Li2Mo3S4 (P-1)
functional: r2SCAN
density: 4.80 g/cm³
cohesive energy: 4.62 eV/atom

Mn4O(PO4)2 (P21/c)
functional: r²SCAN+U
net magnetic moment: 0.00 μB per atom

tantalum manganese boride TaMn2B4 (Immm)
functional: r2SCAN
net magnetic moment: 0.66 μB per atom

Lu2Se2S (Fddd)
functional: r²SCAN+rVV10
volume: 25.5 Å³ per atom

intermetallic Sc2RuAu (Fm-3m)
functional: the RPA on the bulk modulus (on r²SCAN's orbitals)
bulk modulus by the RPA: 135.8 GPa

MnAl3 (P42/mnm), (110) surface
functional: r2SCAN
surface energy: 1.56 J/m²

HgGeS (P21/m), (20-1) surface
functional: r²SCAN+rVV10
surface energy: 0.28 J/m²

YMn2Si2 (I4/mmm)
functional: r²SCAN, by a search for non-collinear orders
net moment with spins free to turn: 0.00 μB per formula unit

SrGa2Te4 (Cccm)
functional: r²SCAN+rVV10
energy to give off solid Te: 0.39 eV per Te atom
mass that the first step gives off as Te: 17.3 %

intermetallic Sc5ZrCu4 (P4mm)
functional: r2SCAN
density: 5.13 g/cm³
energy above competing phases: 41 meV/atom
cohesive energy: 4.32 eV/atom
states at Fermi level: 0.70 per eV per atom

B-site ordered inverse spinel NiFe2O4 (P4122)
functional: r²SCAN+U
shear modulus: 75 GPa
Young's modulus: 201 GPa
experimental value: NiFe2O4 (Fd-3m): Young's modulus = 180 GPa; NiFe2O4 (trevorite, Fd-3m): shear modulus = 71.3 GPa (ultrasonic)

intermetallic FeCo14Ga (Cmmm)
functional: r2SCAN
density: 8.84 g/cm³
energy above competing phases: 14 meV/atom
cohesive energy: 4.65 eV/atom
states at Fermi level: 0.77 per eV per atom